- Ir2 Rh3 Sc1 [P-3m1]: r2SCAN meta-GGA solar-weighted absorptance of a planar surface 26 %, localised surface plasmon Q factor (−ε1/ε2) for 633 nm light 0.70, power reflection coefficient at 633 nm 74 %, light transmittance τv of a layer of thickness 10 nm under daylight illumination 14 %, variation of reflectance R with polarisation at 633 nm 5 points, mean interband contribution to Im ε between 800 and 2500 nm 83.1